[r²SCAN] ordered Ga₀.₂₅Al₀.₇₅N [R3m], -2% biaxial strain in the (0001) plane: energy relative to the unstrained structure = 14.56 meV atom⁻¹, average of the two in-plane principal stresses (tension taken as positive) = -11.00 GPa
[PET-MAD-S 1.6+D3(BJ) (machine-learned potential)] AuInS₂ [R3̄m], +2% uniaxial strain along [0001]: energy relative to the unstrained structure = 5.897 meV atom⁻¹, axial stress under uniaxial loading (tensile positive) = 4.083 GPa
[HSE03] MgMnNi₄Au₂N₂ [I4/mmm], -3% biaxial strain in the (100) plane (remark: not the ground state; doubtful): energy relative to the unstrained structure = 20.01 meV atom⁻¹, average of the two in-plane principal stresses (tension taken as positive) = -8.964 GPa
[MACE-MPA-0 (machine-learned potential)] Mg₂Hg₂S₃Se [R3m], -1% biaxial strain in the (11-20) plane: energy relative to the unstrained structure = 1.215 meV atom⁻¹, average of the two in-plane principal stresses (tension taken as positive) = -0.744 GPa
[GGA-PBEsol] GaAl₂P₃ [P3m1], -0.8% uniaxial strain along [0001]: energy relative to the unstrained structure = 0.651 meV atom⁻¹, axial stress under uniaxial loading (tensile positive) = -1.209 GPa
[PET-OMAD-S (machine-learned potential)] ReB₂ [R3̄m], -0.8% biaxial strain in the (10-10) plane: energy relative to the unstrained structure = 2.533 meV atom⁻¹, average of the two in-plane principal stresses (tension taken as positive) = -5.724 GPa
[PBEsol+D3] Ba₂AuP [Fm3̄m], +0.75% biaxial strain in the (111) plane: energy relative to the unstrained structure = 0.823 meV atom⁻¹, average of the two in-plane principal stresses (tension taken as positive) = 0.617 GPa
[SevenNet-l3i5 (machine-learned potential)] LaIn₂BiTe₄ [P2/m], +3.6% biaxial strain in the (001) plane: energy relative to the unstrained structure = 8.443 meV atom⁻¹, average of the two in-plane principal stresses (tension taken as positive) = 0.953 GPa
[MACE-MPA-0 (machine-learned potential)] LaYPt₂ [Amm2], +1.6% biaxial strain in the (001) plane: energy relative to the unstrained structure = 4.240 meV atom⁻¹, average of the two in-plane principal stresses (tension taken as positive) = 1.724 GPa
[PBEsol+D3] beta-HgS [F-43m], -0.5% uniaxial strain along [001]: energy relative to the unstrained structure = 0.007 meV atom⁻¹, axial stress under uniaxial loading (tensile positive) = -0.006 GPa
[r²SCAN] Li3N [Pm-3m], +1% uniaxial strain along [001]: energy relative to the unstrained structure = 0.056 meV atom⁻¹, axial stress under uniaxial loading (tensile positive) = 0.984 GPa
[MS0] SnGeSSe [R3m], +4.5% biaxial strain in the (0001) plane: energy relative to the unstrained structure = 24.64 meV atom⁻¹, average of the two in-plane principal stresses (tension taken as positive) = 3.769 GPa
[GGA-PBEsol] In3Ga2P2Sb3 [C2], +1.6% biaxial strain in the (010) plane: energy relative to the unstrained structure = 3.436 meV atom⁻¹, average of the two in-plane principal stresses (tension taken as positive) = 1.172 GPa
[AM05] wurtzite ZnO [P6₃mc], -0.75% biaxial strain in the (10-10) plane: energy relative to the unstrained structure = 0.885 meV atom⁻¹, average of the two in-plane principal stresses (tension taken as positive) = -1.407 GPa
[r²SCAN] CsTiO6I [P312], -1% biaxial strain in the (0001) plane: energy relative to the unstrained structure = 2.368 meV atom⁻¹, average of the two in-plane principal stresses (tension taken as positive) = -2.186 GPa
[PET-OMat-S+D3(BJ) (machine-learned potential)] MoSTe [Cm], +3% uniaxial strain along [010]: energy relative to the unstrained structure = 8.501 meV atom⁻¹, axial stress under uniaxial loading (tensile positive) = 4.141 GPa
[PET-OMAD-S (machine-learned potential)] Ti4GaSn [P-6m2], -4.5% biaxial strain in the (11-20) plane: energy relative to the unstrained structure = 50.21 meV atom⁻¹, average of the two in-plane principal stresses (tension taken as positive) = -12.11 GPa
[r²SCAN] RuGa2 [Fddd], +1% biaxial strain in the (100) plane: energy relative to the unstrained structure = 3.174 meV atom⁻¹, average of the two in-plane principal stresses (tension taken as positive) = 3.572 GPa
[PET-OMAD-S+D3(BJ) (machine-learned potential)] SrSnO₃ [Imma], +6.75% shear strain between [001] and [100]: energy relative to the unstrained structure = 10.39 meV atom⁻¹, shearing stress = 3.936 GPa
[GGA-PBEsol] TiGeO4 [I-4m2], -3% biaxial strain in the (001) plane: energy relative to the unstrained structure = 19.27 meV atom⁻¹, average of the two in-plane principal stresses (tension taken as positive) = -9.381 GPa
[rVV10] AsOF [Pna2₁], +3% uniaxial strain along [001] (remark: doubtful: it relaxed to a cell whose proportions differ from the given one's by over 8%): energy relative to the unstrained structure = 0.603 meV atom⁻¹, axial stress under uniaxial loading (tensile positive) = 0.404 GPa
[Stillinger-Weber (force field)] 4H-ZnS, -1.2% uniaxial strain along [11-20]: energy relative to the unstrained structure = 0.620 meV atom⁻¹, axial stress under uniaxial loading (tensile positive) = -0.867 GPa
[SG4] Al₃B₃As₄Sb₂ [P3m1], +1.5% biaxial strain in the (0001) plane, other dimensions held: energy relative to the unstrained structure = 4.884 meV atom⁻¹, average of the two in-plane principal stresses (tension taken as positive) = 2.567 GPa
[r²SCAN] ordered Ge₀.₅Si₀.₅C [P4̄m2], -1.2% biaxial strain in the (001) plane: energy relative to the unstrained structure = 4.518 meV atom⁻¹, average of the two in-plane principal stresses (tension taken as positive) = -5.300 GPa